the reaction Al(acac)(CH3)2* → Al(acac)(CH3)* + CH3* on Mo(111), acac: acetylacetonate / optB88-vdW//rev-vdW-DF2 (remark: this method puts whole depositions too far uphill) / ΔrE for separately adsorbed species -0.60 eV
niobium monoarsenide in I4₁md, unsupported 1.18-nm-thick nanosheet with (001) faces, made, 8 atomic layers thick, inequivalent surfaces, Nb-terminated top covered by an ordered hydrogen overlayer at 8.3 atoms nm⁻² / r2SCAN (remark: magnetic here, unlike the bulk, perhaps spuriously) / z(H) − z(highest film atom) 1.14 angstrom / d_min(H_ads–Nb) 2.08 angstrom
cubic gallium monoarsenide, Ru at the Ga position (RuGa), q = +1, defect density 1×10²⁰ cm⁻³, without phonon-carrier scattering / HSE06 (partly with r2SCAN force constants) + T-matrix and Boltzmann transport (remark: the same calculation in r2SCAN missed its lab check on dopants that give free carriers; the defect's scattering is probably a little low; from a small supercell, whose images affect the defect strongly) / 200 K lattice thermal conductivity 57.6 W/m-K / 400 K lattice thermal conductivity 28.5 W/m-K / 600 K lattice thermal conductivity 18.7 W/m-K
monoclinic hafnium(IV) oxide, Si at the Hf position complexed with a H interstitial (Si(Hf)–Hᵢ), charge 0, spin 1/2, about C1 symmetry, nucleus: Si with 3 O at 1.64 to 1.67 Å, part of the defect and with the most spin / DD-PBE0 on HSE06 geometries (remark: this charge is never the stable one) / integrated spin magnetization in the atom's Voronoi volume 0.379 electrons
the reaction CHCO* → CCO* + H* on Cu(111) / harmonic transition-state theory on rev-vdW-DF2 (remark: this method missed its lab check on barriers) / log10 of the rate constant of the forward reaction in s⁻¹ at 200 °C 4.8 / log10 of the rate constant of the forward reaction in s⁻¹ at 300 °C 6.2 / log10 of the rate constant of the forward reaction in s⁻¹ at 400 °C 7.2 / log10 of the reverse rate coefficient in s⁻¹ per surface site at 300 °C, for unit coverages of the reacting species 5.8
Si–O bond breaking mediated by two HF in the SiO₂ model compound Si(OH)₂F-OSiH₃ in water, associative reaction path, 1 M etchant as a preformed complex, 3 added explicit waters / DLPNO-CCSD(T)/CBS//B3LYP-D4 plus ωB97M-V/SMD solvation (remark: this method missed its lab check) / free energy of the product complex with respect to the isolated reactants at 25 °C 7.1 kJ/mol
adsorbed NF₃ on bare W(110), 0.88 intact molecules per nm² / r2SCAN+rVV10 (remark: at best metastable, as a reacted form is lower in r2SCAN+rVV10) / shortest adsorbate–surface N–W distance 2.31 angstrom / largest change in fluorine-nitrogen bond length on adsorption 0.016 angstrom
amorphous SiO₂ with 4.1×10¹⁴ OH/cm², MoO2Cl2 adsorbed on a full inhibitor layer of aniline (bound by aniline + OH* → C6H6N* + H2O; 3.4 per nm²), less one molecule per cell,, in-plane cell area 1.45 nm² / transition-state theory on HSE06-D3(BJ)//r2SCAN+rVV10 (remark: not checked against measurements; one patch of a glass that a learned potential made; the slab has a lower form; with estimated vibrations) / Arrhenius activation energy Ea,des for desorption of the intact molecule, T = 400 °C 0.65 eV / log10 k_des (k_des in s⁻¹) for desorption of the intact molecule at 250 °C 11.0 / log10 k_des (k_des in s⁻¹) for desorption of the intact molecule at 400 °C 12.4
amorphous Al2O3 with 7.2 OH per nm², Mo(CO)6 adsorbed on a full inhibitor layer of pyridine (bound by pyridine → pyridine*; 0.9 per nm²), 1.11 nm² cell, gas at 10 Pa / transition-state theory on ωB97M-V//r2SCAN+rVV10 (remark: not checked against measurements; one patch of a glass that a learned potential made; the slab has a lower form; with estimated vibrations) / log₁₀ of the equilibrium fractional surface coverage of the undissociated molecule at 250 °C, reactions excluded -4.3
the aqueous cleavage of the B-O bond of B(OH)2-OPO(OH)2 (a cluster model of borophosphosilicate glass) by HF with H3O⁺, 3 further explicit waters, etchant at 1 mol/L, its parts already together, associative path / B3LYP-D4/C-PCM (remark: this method missed its lab check) / Gibbs energy change at 25 °C on going from the structure at the foot of the ωB97M-V barrier to the one at its top 25.7 kJ/mol
elementary step *HCO → *CH + *O on the Ni/Si-terminated (010) facet of NiSi in the cell setting with b < a < c / harmonic transition-state theory on rev-vdW-DF2 (remark: this method missed its lab check on barriers) / log10 of the rate constant of the forward reaction in s⁻¹ at 200 °C 2.9 / log10 of the rate constant of the forward reaction in s⁻¹ at 300 °C 4.8 / log10 of the rate constant of the forward reaction in s⁻¹ at 400 °C 6.1 / log10 of the reverse rate coefficient in s⁻¹ per surface site at 300 °C, for unit coverages of the reacting species -5.2
solid C12H24Si3 (SMILES C[Si](C)(C)C#C[Si](C)(C)C#C[Si](C)(C)C), molecular crystal, space group Fdd2, 2 formula units per primitive cell / rev-vdW-DF2 (remark: this method missed its lab check on differences between like compounds; this functional's sublimation energies depend on the pseudopotentials) / electronic energy change on sublimation (no vibrational terms) 115.6 kJ/mol / enthalpy of sublimation at 298 K, estimated as the static sublimation energy minus 2RT 110.6 kJ/mol / cohesive energy of the crystal relative to unrelaxed molecules 119.1 kJ/mol / energy change on relaxing an isolated molecule from its crystal geometry -3.5 kJ/mol
reaction AlH(N(CH3)3)* → Al(N(CH3)3)* + H* on Al-terminated Al3Ta(110) / optB88-vdW//rev-vdW-DF2 (remark: this method puts whole depositions too far uphill) / ΔrE for separately adsorbed species 0.46 eV
dimerized Si(100) (2×1) with a monolayer of Cl, one on each dimer atom, S atom (in O2S; bonded to 2 O, and to Si of the surface) of reacted SO2 (inserted into a surface Si-Si bond), surface concentration Γ = 0.85 nm⁻² / r2SCAN ΔSCF on r2SCAN+rVV10 geometries (remark: not checked against measurements; other products may be lower) / initial-state contribution to the sulfur 2p3/2 chemical shift from sulfur with 2 bonded oxygen neighbours in SO₂ vapour -0.35 eV
InGaZnO₄ (amorphous, low density, 5.24 g/cm³), O atom (bonded to 2 In and 1 Ga at 1.95 to 2.07 Å), quenched, defect-free, sample ID 6 / r2SCAN (remark: such values missed their lab check; a learned potential made the glass) / ¹⁷O quadrupolar coupling constant C_Q 5.43 MHz / EFG asymmetry parameter η 0.46
gas-phase addition MoO2(acac)2 + H2O → MoO(acac)2(OH)2, acac: acetylacetonate / transition-state theory with Eckart tunneling on PW6B95-D3(BJ)//ωB97X-D3(BJ) (remark: not checked against measurements; may be far slower at low pressure) / decadic logarithm of the reaction rate constant in cm³ per molecule per second at 100 °C in the high-pressure limit -30.1 / decadic logarithm of the reaction rate constant in cm³ per molecule per second at 200 °C in the high-pressure limit -26.8 / decadic logarithm of the reaction rate constant in cm³ per molecule per second at 300 °C in the high-pressure limit -24.6 / decadic logarithm of the reaction rate constant in cm³ per molecule per second at 400 °C in the high-pressure limit -23.0
Pca21-phase Hf₀.₅Zr₀.₅O₂ doped with 6.25% La and 3.12% Ti (cation-site basis) and containing 1.56% compensating O vacancies (O-site basis), zero stress, one Zr₁₅Hf₁₄La₂TiO₆₃ SQS supercell, coherent switching, oxygen moving across the cation planes, Pbcm pathway / HSE06 on r2SCAN+rVV10 geometries / calculated energy gap (at the transition state) 4.7 eV
reaction cyclo[CCHCHCHCH]* → cyclo[CCCHCHCH]* + H* on Si-terminated C49-TiSi2(021) (axes a < c < b) / RPBE//rev-vdW-DF2 (remark: not checked against measurements) / ΔrE for separately adsorbed species -0.39 eV
gas-phase dissociation Ir(acac)(C4H6)⁻ → Ir(acac)⁻ + 1,3-C4H6, acac: acetylacetonato, ligand: butadiene / ωB97M-V//ωB97X-D3(BJ) (remark: not checked against measurements; a ground state's spin is unsure) / dissociation energy at 0 K 3.50 eV
aqueous oxidation of the Si-Si bond of SiH2(OH)-SiH2CH3 (a cluster model of carbon-doped silicon) by peracetic acid, stepwise oxidation mechanism, 3 additional explicit waters, etchant concentration 1 mol/L / PBE0-D3(BJ)/SMD//B3LYP-D4 (remark: this method missed its lab check) / Gibbs free energy of the reactant complex relative to the separated reactants at 25 °C 16.4 kJ/mol / Gibbs energy change from the separated reactants to the first intermediate (adduct) at 25 °C 69.8 kJ/mol / Gibbs free energy of the second intermediate (adduct) relative to the separated reactants at 25 °C 39.1 kJ/mol / Gibbs energy of the third transition state relative to the separated reactants (2 Si-O bonds form, Si-Si breaks and O-O breaks, 25 °C) 64.7 kJ/mol / free energy of the product complex with respect to the isolated reactants at 25 °C -511.7 kJ/mol
one Au atom on substrate-free monolayer 1H-MoTe₂ with one vacant Mo site / r2SCAN+rVV10 (remark: not checked against measurements; leaving the opening costs more) / out-of-plane migration barrier through the layer, starting at the deepest site 2.45 eV
the gas-phase dissociative ionization e⁻ + AlMe2(NMe2) → AlMe2 + NMe2⁺ + 2 e⁻ / CCSD(T)//ωB97X-D3(BJ) (remark: not checked against measurements; a ground state's spin is unsure; the ion is taken intact, though it has a lower isomer) / thermochemical threshold Eth(0 K) 13.10 eV
elementary step CH₃CH(CH₃)OH* + * → CH₃CH(CH₂)OH* + H* on Ru(0001) / RPBE//rev-vdW-DF2 / activation energy from the adsorbed reactant 0.86 eV / ETS relative to the gas-phase reactant 0.84 eV
β-Si3N4 in P63/m, Mn on Si's site, in its lowest form at each charge / HSE06 (remark: not checked against measurements) / defect relaxation volume for q = 0 4.3 Å^3
amorphous In-Ga-Zn-O (In:Ga:Zn = 2:1:1), O atom (bonded to 1 In and 3 Ga at 2.00 to 2.14 Å), quenched, defect-free, sample ID 4 / r2SCAN with semicore states (remark: such values missed their lab check; a learned potential made the glass) / ¹⁷O quadrupolar coupling constant C_Q 2.10 MHz
Mo((CH₃)₃CN)* → Mo* + (CH₃)₃CN* on the Si-terminated Mo₃Si(110) surface / harmonic transition-state theory on RPBE//rev-vdW-DF2 / log10 of the rate constant of the forward reaction in s⁻¹ at 200 °C 0.5 / log10 of the rate constant of the forward reaction in s⁻¹ at 300 °C 2.7 / log10 of the rate constant of the forward reaction in s⁻¹ at 400 °C 4.2 / log10 of the reverse rate coefficient in s⁻¹ per surface site at 300 °C, for unit coverages of the reacting species 6.3
dissociative ionization of gaseous AlOCl₂ into AlCl₂ + O⁺ + 2 e⁻ by electron impact / ωB97M-V//ωB97X-D3(BJ) (remark: not checked against measurements; unsure, as CCSD(T) disagrees) / thermochemical threshold Eth(0 K) 18.43 eV
amorphous In-Ga-Zn oxide (In:Ga:Zn = 1:3:2), Ga atom (bonded to 4 O; 2.47 Å from the defect) at an O vacancy holding two H (charge +2; as one H on metal and a hydroxyl; the missing O was bonded to 2 In and 1 Ga; nearest metals Ga at 1.9 Å, In at 2.1 Å, In at 2.2 Å, Ga at 3.2 Å and Ga at 3.2 Å) / r2SCAN (remark: not checked against measurements; a learned potential made the glass; without the cell's charged background, about 0.2 eV higher per unit of positive charge; with the core hole its sign may differ) / initial-state contribution to the Ga 1s binding energy shift from the average over Ga atoms in the defect-free film 0.33 eV / initial-state Ga 1s core-level binding energy shift relative to the same atom in the defect-free structure 0.40 eV
surface reaction CH₂NH₂_ads → CH₂_ads + NH₂_ads at the Al-terminated (001) surface of θ-CuAl₂ / RPBE//rev-vdW-DF2 / activation energy from the adsorbed reactant 1.31 eV
amorphous In-Ga mixed oxide with a molar In-to-Ga ratio of 1:1, Ga atom (bonded to 4 O at 1.81 to 1.92 Å), quenched, defect-free, sample ID 4 / HSE06 on r2SCAN geometries (remark: such values missed their lab check; a learned potential made the glass) / ⁷¹Ga quadrupolar coupling constant C_Q 22.2 MHz
isolated neutral Xe–Pb atom pair, pair energy minus the sum of the isolated-atom energies, lowest state found / scalar-relativistic MP2 (remark: not checked against measurements; lacks spin-orbit coupling, which matters here) / interaction energy ΔE_int at 2 Å 10.18 eV / interaction energy ΔE_int at 2.2 Å 5.034 eV / interaction energy ΔE_int at 2.4 Å 2.378 eV / interaction energy ΔE_int at 2.6 Å 1.024 eV / interaction energy ΔE_int at 2.8 Å 0.355 eV / interaction energy ΔE_int at 3 Å 0.045 eV
hydrogenated amorphous silicon carbonitride (a-SiCN:H, 39 at.% H, Si₃₆N₂₂C₂₈H₅₄ cell), reaction Si-C + H2 → Si-H + H-C of one molecule with one Si-C bond, reaction at Si having 2 Si–N and 2 Si–C bonds, cleaving a representative 1.92 Å bond to C that is 4-fold coordinated by Si at 98°, 106° and 108° to the cleaved bond / transition-state theory on r2SCAN+rVV10 (remark: not checked against measurements; the glass is a bond-switching model; other bonds change too; no tunnelling or back reaction) / decadic logarithm of the kinetic prefactor in s⁻¹ with the zero-point vibrational term at 25 °C 8.9 / log₁₀ k (k in s⁻¹, from the reactant complex, 400 °C) -17.1 / log₁₀ of the pseudo-first-order rate constant per bond in s⁻¹, in equilibrium with gas at 1 bar and 400 °C -19.8 / decadic logarithm of the kinetic prefactor in s⁻¹ with the zero-point vibrational term at 400 °C 9.2 / log₁₀ k (k in s⁻¹, from the reactant complex, 900 °C) -6.0 / log₁₀ of the pseudo-first-order rate constant per bond in s⁻¹, in equilibrium with gas at 1 bar and 900 °C -8.7